Ag₃RuLa₄ [Pmm2]; DFT (r2SCAN) (remark: without LO-TO splitting); top zone-centre optical mode: 151 cm^-1
Na₅PO₄Te [P4/nmm]; DFT-PBEsol (remark: without LO-TO splitting); top zone-centre optical mode: 1019 cm^-1
C₃H₃ClN₂O₃ [P2₁/m]; rVV10 (remark: without LO-TO splitting); top zone-centre optical mode: 3115 cm^-1
Al₃Fe₂Mn [P4/mmm]; DFT (r2SCAN) (remark: doubtful: it relaxed to a cell whose proportions differ from the given one's by over 8%; without LO-TO splitting); top zone-centre optical mode: 365 cm^-1
TiAlO3 [R3m]; SevenNet-0+D3(BJ) (machine-learned potential) (remark: without LO-TO splitting); top zone-centre optical mode: 803 cm^-1
CsTaBr3 [P63/mmc]; DFT-PBEsol (remark: without LO-TO splitting); top zone-centre optical mode: 193 cm^-1
Gd₂Ba₃Se₆ [I4/mmm]; MACE-MPA-0 (machine-learned potential) (remark: without LO-TO splitting); top zone-centre optical mode: 205 cm^-1
Pb₂Co₂Ba [I4/mmm]; PET-OMat-S (machine-learned potential) (remark: without LO-TO splitting); top zone-centre optical mode: 195 cm^-1